Relaxed structures from a DFT study of interstitial Cu at the perfect basal screw dislocation in GaN (P63mc)

They can include metastable forms and reference structures, such as a clean host or a free molecule. Learned potentials proposed many of the starting structures, and made any amorphous part.

The defect in the dipole's cell (CuGa288N288, charge +1), relaxed in r2SCAN:
577
Lattice="16.6421 -15.5336 1.5917 16.5744 15.5336 -1.592 0 0 12.7345" pbc="T T T"
N 23.272 7.438 -0.714
Ga 10.371 8.066 -0.612
N 12.213 7.443 -0.467
Ga 21.435 8.1 -0.529
N 21.439 10.048 -0.503
Ga 12.223 10.648 -0.471
N 21.441 4.85 -0.429
Ga 12.221 5.494 -0.414
N 17.741 7.456 -0.415
Ga 15.899 8.089 -0.399
N 15.905 10.038 -0.397
Ga 17.742 10.681 -0.396
N 15.906 4.862 -0.317
Ga 17.738 5.507 -0.332
N 17.74 12.63 -0.32
Ga 15.903 13.263 -0.289
N 23.069 2.047 -0.161
N 12.202 2.262 -0.185
Ga 15.889 2.913 -0.15
Ga 21.373 2.894 -0.219
N 17.724 2.27 -0.145
N 15.927 -0.32 0.134
Ga 17.754 0.323 0.112
N 21.414 -0.39 0.233
Ga 12.237 0.319 0.179
N 3.861 2.276 0.211
Ga 29.747 2.907 0.191
N 17.768 -2.908 0.327
Ga 15.928 -2.27 0.3
N 12.245 -2.914 0.385
Ga 21.444 -2.325 0.441
N 10.428 -0.321 0.375
N 26.014 2.212 0.35
Ga 10.412 -2.263 0.527
Ga 23.224 0.187 0.549
N 10.405 -5.486 0.645
Ga 7.609 2.903 0.564
N 7.612 4.852 0.618
Ga 26.052 5.491 0.609
Ga 23.308 -4.876 0.689
N 23.295 -2.925 0.691
Ga 6.702 -4.838 0.927
N 24.222 4.83 0.937
Ga 24.204 8.091 0.858
N 27.024 -5.519 0.968
N 6.691 -2.887 0.959
Ga 9.444 5.482 0.973
N 9.433 7.434 0.966
Ga 27.046 -2.326 1.116
Ga 24.211 2.883 1.065
N 20.505 7.453 1.072
Ga 13.139 8.077 1.133
N 13.146 10.025 1.127
Ga 20.507 10.683 1.107
N 28.879 -2.938 1.226
Ga 4.856 -2.265 1.173
N 9.391 2.249 1.244
N 13.147 4.856 1.201
Ga 20.501 5.505 1.168
N 14.98 7.449 1.193
Ga 18.663 8.094 1.169
N 18.669 10.043 1.184
Ga 14.983 10.669 1.199
N 27.108 -0.378 1.346
Ga 6.645 0.354 1.317
N 18.664 4.868 1.264
Ga 14.981 5.5 1.262
N 14.987 12.618 1.289
Ga 18.663 13.269 1.279
N 4.839 -0.316 1.391
N 20.429 2.255 1.4
Ga 13.132 2.91 1.397
Ga 18.621 2.918 1.438
N 32.542 -0.32 1.464
Ga 1.155 0.328 1.484
Ga 28.897 0.306 1.456
N 14.965 2.268 1.455
N 15.002 -13.267 1.723
N 18.664 -0.328 1.739
Ga 14.995 0.32 1.707
Ga 18.681 -12.612 1.753
N 13.172 -0.323 1.785
Ga 20.48 0.318 1.757
N 28.823 2.255 1.777
Ga 4.795 2.927 1.843
N 18.696 -10.663 1.913
Ga 15.015 -10.033 1.917
N 15.006 -2.911 1.906
Ga 18.682 -2.278 1.918
Ga 27 2.9 1.937
N 13.176 -10.679 1.977
Ga 20.533 -10.024 2.003
N 15.006 -8.084 1.99
Ga 18.691 -7.445 2.012
N 18.691 -5.496 2.004
Ga 15.008 -4.86 1.991
N 20.517 -2.923 2.039
Ga 13.169 -2.27 1.951
Ga 9.443 0.322 1.957
N 6.59 2.244 2.029
N 20.531 -8.076 2.104
Ga 13.17 -7.446 2.053
N 13.17 -5.5 2.068
Ga 20.531 -4.873 2.089
N 9.465 -8.092 2.215
Ga 9.472 -4.846 2.249
N 9.462 -2.9 2.16
N 24.308 -0.367 2.172
N 26.996 4.846 2.158
Ga 6.663 5.484 2.201
Ga 24.237 -7.465 2.318
N 24.245 -5.511 2.299
Ga 24.257 -2.307 2.302
N 7.635 -5.491 2.493
Ga 26.086 -4.89 2.548
Ga 7.641 -2.249 2.54
Ga 23.267 5.493 2.544
N 23.271 7.442 2.469
N 10.388 4.848 2.604
Ga 10.369 8.069 2.572
Ga 21.432 8.094 2.649
N 26.08 -2.942 2.656
N 12.21 7.443 2.717
N 21.439 10.044 2.679
Ga 12.216 10.657 2.711
N 3.925 -2.9 2.763
Ga 29.795 -2.285 2.845
N 7.687 -0.308 2.756
N 23.185 2.22 2.769
Ga 10.375 2.906 2.835
N 21.431 4.867 2.757
Ga 12.219 5.494 2.77
Ga 17.735 5.509 2.849
N 17.74 7.457 2.768
Ga 15.899 8.089 2.784
N 15.906 10.038 2.788
Ga 17.743 10.679 2.785
Ga 26.065 0.295 2.889
Ga 21.39 2.913 2.931
N 15.902 4.864 2.867
N 17.742 12.629 2.863
Ga 15.906 13.262 2.895
N 29.814 -0.334 3.025
Ga 3.905 0.342 3.032
N 12.201 2.262 2.998
N 17.702 2.27 3.046
Ga 15.875 2.915 3.036
N 2.082 -0.315 3.051
Ga 31.631 0.319 3.081
N 17.759 -13.26 3.323
Ga 15.931 -12.62 3.33
N 15.913 -0.322 3.321
Ga 17.734 0.324 3.297
N 21.44 -0.331 3.403
Ga 12.236 0.318 3.361
N 3.862 2.276 3.395
Ga 29.759 2.911 3.374
N 15.936 -10.671 3.495
Ga 17.774 -10.027 3.511
N 17.759 -2.909 3.516
Ga 15.921 -2.271 3.484
Ga 23.243 0.345 3.55
N 26.009 2.243 3.519
N 21.462 -10.657 3.597
Ga 12.256 -10.033 3.592
N 17.768 -8.078 3.597
Ga 15.93 -7.445 3.582
N 15.929 -5.496 3.586
Ga 17.767 -4.86 3.587
N 12.244 -2.917 3.568
Ga 21.457 -2.286 3.623
N 10.427 -0.321 3.557
N 12.239 -8.085 3.651
Ga 21.463 -7.452 3.712
N 21.466 -5.5 3.697
Ga 12.244 -4.862 3.665
Ga 10.412 -2.263 3.71
Ga 7.609 2.904 3.749
Ga 10.401 -7.443 3.794
N 10.403 -5.496 3.824
N 7.613 4.853 3.803
Ga 26.059 5.504 3.787
N 23.301 -8.096 3.888
Ga 23.305 -4.872 3.869
N 23.289 -2.919 3.867
Ga 24.205 8.1 4.035
Ga 6.701 -4.841 4.107
N 6.692 -2.889 4.141
N 24.226 4.865 4.124
N 9.432 7.438 4.15
N 27.019 -5.514 4.151
Ga 24.227 2.923 4.161
Ga 9.444 5.485 4.157
Ga 27.031 -2.287 4.279
Ga 20.492 5.516 4.345
N 20.501 7.462 4.256
Ga 13.136 8.082 4.315
N 13.142 10.031 4.308
Ga 20.506 10.686 4.287
N 28.862 -2.927 4.406
Ga 4.857 -2.266 4.355
N 9.392 2.25 4.429
N 13.144 4.858 4.385
N 18.659 4.873 4.447
Ga 14.977 5.503 4.445
N 14.977 7.452 4.376
Ga 18.66 8.098 4.352
N 18.668 10.046 4.368
Ga 14.98 10.672 4.381
N 27.054 -0.337 4.452
Ga 6.645 0.355 4.5
N 14.981 12.622 4.47
Ga 18.663 13.27 4.462
N 4.84 -0.317 4.575
Ga 28.867 0.309 4.617
N 14.956 2.269 4.642
N 20.443 2.272 4.559
Ga 13.126 2.912 4.582
Ga 18.623 2.924 4.608
N 32.551 -0.322 4.653
Ga 1.16 0.329 4.67
N 15.012 -13.266 4.909
Ga 18.683 -12.612 4.937
N 18.665 -0.321 4.915
Ga 14.984 0.321 4.891
Ga 20.477 0.339 4.92
N 13.165 -0.324 4.969
N 28.824 2.259 4.954
Ga 4.795 2.928 5.027
N 18.697 -10.662 5.097
Ga 15.019 -10.03 5.1
N 15.003 -2.912 5.091
Ga 13.166 -2.271 5.135
Ga 18.682 -2.273 5.099
Ga 9.445 0.323 5.141
Ga 27.007 2.912 5.09
N 13.182 -10.676 5.159
Ga 20.534 -10.023 5.188
N 15.007 -8.082 5.174
Ga 13.17 -7.444 5.235
Ga 18.693 -7.441 5.196
N 18.694 -5.491 5.188
Ga 15.006 -4.86 5.175
N 20.522 -2.904 5.216
N 24.313 -0.333 5.236
N 6.59 2.244 5.213
N 20.532 -8.074 5.289
N 13.169 -5.498 5.251
Ga 20.534 -4.86 5.269
N 9.464 -2.899 5.342
N 27 4.854 5.338
N 9.467 -8.083 5.4
Ga 9.474 -4.846 5.428
Ga 6.663 5.489 5.385
Ga 24.237 -7.456 5.501
N 24.244 -5.5 5.481
Ga 24.251 -2.28 5.456
N 23.268 7.468 5.649
N 7.636 -5.485 5.675
Ga 26.084 -4.871 5.725
Ga 7.642 -2.248 5.722
Ga 23.261 5.527 5.706
N 26.074 -2.917 5.826
N 23.171 2.236 5.834
N 10.388 4.85 5.788
Ga 10.367 8.078 5.754
Ga 21.427 8.11 5.83
N 3.925 -2.898 5.946
N 7.689 -0.308 5.939
N 21.429 4.889 5.94
N 12.208 7.448 5.9
N 21.438 10.056 5.863
Ga 12.215 10.662 5.894
Ga 29.788 -2.28 6.022
Ga 26.064 0.304 6.029
Ga 10.375 2.907 6.021
N 15.899 4.865 6.05
Ga 12.218 5.498 5.954
Ga 17.729 5.514 6.03
N 17.737 7.461 5.951
Ga 15.896 8.092 5.967
N 15.903 10.041 5.97
Ga 17.74 10.684 5.968
N 17.739 12.633 6.046
Ga 21.378 2.942 6.091
Ga 15.902 13.265 6.077
N 2.084 -0.315 6.236
N 29.796 -0.329 6.191
Ga 3.906 0.343 6.216
N 12.201 2.264 6.185
N 17.704 2.274 6.221
Ga 15.874 2.917 6.217
Ga 31.622 0.318 6.258
N 17.764 -13.259 6.508
Ga 15.937 -12.618 6.514
N 15.908 -0.321 6.501
Ga 12.237 0.32 6.547
Ga 17.725 0.328 6.471
Ga 29.764 2.912 6.549
N 21.429 -0.311 6.57
Ga 23.222 0.366 6.583
N 3.862 2.277 6.579
N 15.939 -10.669 6.679
Ga 17.776 -10.024 6.694
N 17.761 -2.906 6.698
Ga 15.921 -2.27 6.667
N 10.428 -0.319 6.742
N 26.011 2.255 6.677
N 21.463 -10.655 6.781
Ga 12.261 -10.028 6.772
N 12.241 -8.081 6.834
N 17.77 -8.075 6.781
Ga 15.931 -7.442 6.766
N 15.93 -5.494 6.769
Ga 12.246 -4.858 6.848
Ga 17.768 -4.857 6.77
N 12.245 -2.914 6.754
Ga 21.457 -2.274 6.803
Ga 21.464 -7.443 6.895
N 21.469 -5.488 6.877
Ga 10.413 -2.26 6.892
Ga 7.609 2.906 6.933
Ga 10.406 -7.434 6.973
N 10.405 -5.488 7.007
Ga 23.308 -4.853 7.048
N 23.295 -2.89 7.039
N 7.612 4.854 6.985
Ga 26.066 5.524 6.959
N 23.301 -8.09 7.071
Ga 24.236 2.968 7.187
Ga 24.209 8.126 7.21
N 27.016 -5.501 7.33
Ga 6.701 -4.832 7.288
N 6.692 -2.882 7.323
N 24.225 4.897 7.283
Ga 9.442 5.488 7.339
N 9.43 7.441 7.33
N 20.496 7.479 7.438
Ga 4.856 -2.263 7.537
Ga 27.027 -2.283 7.452
Ga 20.477 5.539 7.521
Ga 13.137 8.083 7.499
Ga 18.653 8.106 7.535
N 13.143 10.032 7.489
Ga 20.502 10.693 7.471
N 28.858 -2.921 7.587
N 27.045 -0.329 7.61
N 9.391 2.25 7.613
N 13.147 4.859 7.569
N 18.654 4.879 7.627
Ga 14.98 5.503 7.631
N 14.978 7.453 7.561
N 18.665 10.052 7.551
Ga 14.98 10.673 7.564
Ga 18.661 13.272 7.646
Ga 6.646 0.356 7.684
N 20.439 2.29 7.727
N 14.98 12.623 7.653
N 4.84 -0.314 7.759
N 32.543 -0.319 7.833
Ga 28.866 0.306 7.791
N 14.965 2.271 7.829
Ga 13.131 2.912 7.767
Ga 18.613 2.932 7.785
Ga 1.155 0.33 7.852
N 15.012 -13.266 8.09
Ga 18.683 -12.61 8.122
N 18.649 -0.321 8.088
Ga 14.993 0.323 8.08
Ga 20.438 0.354 8.077
N 28.831 2.256 8.13
N 13.171 -0.32 8.155
Ga 4.795 2.929 8.21
Ga 27.03 2.909 8.235
N 13.183 -10.675 8.341
N 18.697 -10.66 8.281
Ga 15.021 -10.029 8.283
N 15.005 -2.908 8.276
Ga 13.168 -2.267 8.319
Ga 18.683 -2.273 8.281
Ga 9.444 0.323 8.326
Ga 20.535 -10.02 8.371
N 15.008 -8.081 8.357
Ga 13.172 -7.441 8.418
Ga 18.694 -7.439 8.38
N 13.17 -5.495 8.435
N 18.697 -5.487 8.372
Ga 15.008 -4.857 8.359
N 20.529 -2.896 8.396
N 24.309 -0.307 8.388
N 6.589 2.245 8.396
N 20.533 -8.071 8.471
Ga 20.537 -4.855 8.451
N 9.465 -2.892 8.525
N 26.997 4.85 8.513
N 9.469 -8.068 8.582
Ga 9.477 -4.835 8.609
Ga 24.244 -2.259 8.645
Ga 6.663 5.489 8.567
Ga 24.236 -7.449 8.683
N 24.244 -5.488 8.662
Ga 23.234 5.595 8.85
N 23.262 7.511 8.82
N 7.639 -5.467 8.857
Ga 26.083 -4.861 8.908
Ga 7.641 -2.247 8.907
N 23.149 2.367 8.875
Ga 10.369 8.074 8.934
N 26.071 -2.901 9.007
N 10.388 4.851 8.97
Ga 21.415 8.124 9.017
N 21.432 10.065 9.048
N 3.923 -2.893 9.129
N 7.688 -0.306 9.124
N 21.419 4.928 9.116
Ga 12.22 5.496 9.137
N 12.21 7.446 9.083
N 17.741 7.462 9.137
Ga 12.218 10.66 9.077
Ga 29.787 -2.278 9.205
Ga 26.067 0.275 9.202
Ga 10.376 2.908 9.203
N 15.906 4.865 9.235
Ga 17.737 5.514 9.221
Ga 15.898 8.092 9.153
N 15.904 10.041 9.154
Ga 17.74 10.685 9.153
N 17.739 12.633 9.23
Ga 21.344 2.999 9.262
Ga 15.901 13.265 9.26
N 2.08 -0.313 9.418
N 29.792 -0.326 9.37
Ga 3.904 0.343 9.4
Ga 31.618 0.32 9.439
N 12.202 2.264 9.368
N 17.723 2.276 9.412
Ga 15.887 2.916 9.405
Ga 23.076 0.509 9.51
N 17.759 -13.258 9.691
Ga 15.931 -12.618 9.699
N 15.924 -0.318 9.689
N 21.399 -0.304 9.716
Ga 12.238 0.32 9.731
Ga 17.748 0.328 9.67
Ga 29.748 2.913 9.743
N 26.031 2.242 9.848
N 3.861 2.277 9.762
N 15.937 -10.669 9.864
Ga 17.774 -10.025 9.878
Ga 15.931 -7.442 9.95
N 12.246 -2.911 9.937
N 17.765 -2.903 9.882
Ga 15.925 -2.268 9.852
N 10.428 -0.318 9.927
N 21.463 -10.655 9.964
Ga 12.265 -10.028 9.953
N 12.241 -8.081 10.016
N 17.769 -8.076 9.963
N 15.931 -5.493 9.953
Ga 12.249 -4.853 10.032
Ga 17.77 -4.855 9.954
Ga 21.47 -2.273 9.986
Ga 24.365 3.21 10.032
Ga 21.467 -7.444 10.076
N 21.474 -5.489 10.057
Ga 10.414 -2.26 10.078
Ga 7.609 2.905 10.115
Ga 26.109 5.57 10.143
Ga 10.412 -7.416 10.152
N 10.407 -5.477 10.189
Ga 23.312 -4.849 10.234
N 23.309 -2.877 10.233
N 7.612 4.854 10.168
N 23.302 -8.09 10.251
N 24.233 5.007 10.42
Ga 24.203 8.105 10.412
N 27.02 -5.508 10.505
Ga 6.701 -4.834 10.476
N 6.691 -2.884 10.509
Ga 9.443 5.486 10.522
N 9.433 7.44 10.513
Ga 27.031 -2.289 10.645
N 20.503 7.473 10.629
Ga 4.855 -2.264 10.723
Ga 20.496 5.53 10.731
N 14.979 7.45 10.744
Ga 13.138 8.079 10.682
Ga 18.659 8.102 10.723
N 13.144 10.027 10.672
N 18.666 10.049 10.736
Ga 14.981 10.672 10.749
Ga 20.504 10.69 10.66
N 28.865 -2.924 10.77
N 27.05 -0.332 10.801
N 9.391 2.25 10.796
N 13.148 4.857 10.751
N 18.67 4.872 10.815
Ga 14.981 5.501 10.814
N 14.982 12.622 10.837
Ga 18.661 13.271 10.83
N 4.839 -0.315 10.942
Ga 6.645 0.355 10.868
N 20.492 2.278 10.916
Ga 13.133 2.911 10.949
N 32.54 -0.319 11.015
Ga 1.153 0.329 11.035
Ga 28.867 0.313 10.973
N 14.966 2.269 11.009
Ga 18.649 2.92 10.979
N 15.001 -13.264 11.276
Ga 18.681 -12.611 11.305
N 13.174 -0.321 11.337
N 18.697 -0.314 11.282
Ga 14.995 0.322 11.262
Ga 20.527 0.334 11.314
Cu 24.34 1.387 11.307
N 28.803 2.262 11.321
Ga 4.795 2.927 11.393
N 13.176 -10.675 11.527
N 18.696 -10.661 11.464
Ga 15.017 -10.031 11.468
N 15.006 -8.082 11.541
Ga 15.008 -4.858 11.543
N 15.006 -2.91 11.458
Ga 13.17 -2.268 11.504
Ga 18.692 -2.269 11.465
Ga 9.444 0.323 11.509
Ga 26.983 2.906 11.507
Ga 20.534 -10.022 11.554
Ga 13.169 -7.444 11.604
Ga 18.692 -7.443 11.562
N 13.169 -5.497 11.619
N 18.695 -5.493 11.554
Ga 20.535 -4.868 11.629
N 20.528 -2.914 11.564
N 6.589 2.245 11.579
N 20.532 -8.073 11.652
N 9.463 -2.898 11.71
N 26.982 4.851 11.7
N 9.48 -8.042 11.762
N 24.247 -5.497 11.845
Ga 9.474 -4.844 11.798
Ga 6.662 5.486 11.75
Ga 24.237 -7.455 11.865
Ga 24.281 -2.319 11.862
N 7.635 -5.481 12.046
N 24.448 -0.427 11.953
Ga 26.098 -4.89 12.096
Ga 7.641 -2.248 12.091
Ga 23.268 5.485 12.103
N 26.111 -2.949 12.203
N 10.389 4.849 12.153
N 3.924 -2.895 12.315
N 7.687 -0.307 12.307
Ga 29.787 -2.281 12.391
Ga 10.376 2.906 12.385
Ga 26.195 0.202 12.522
N 2.08 -0.314 12.601
N 29.787 -0.327 12.558
Ga 3.904 0.342 12.583
Ga 31.617 0.318 12.624
N 17.758 -13.259 12.874
Ga 15.929 -12.62 12.882
N 15.935 -10.671 13.047
N 21.462 -10.656 13.147
Ga 12.257 -10.034 13.145
Ga 17.773 -10.028 13.061
N 17.768 -8.079 13.146
Ga 15.93 -7.444 13.133
N 15.931 -5.495 13.136
Ga 17.77 -4.859 13.136
N 12.238 -8.086 13.202
N 21.465 -5.497 13.244
Ga 12.246 -4.858 13.217
Ga 21.463 -7.45 13.261
N 23.301 -8.093 13.435
Ga 10.407 -7.429 13.355
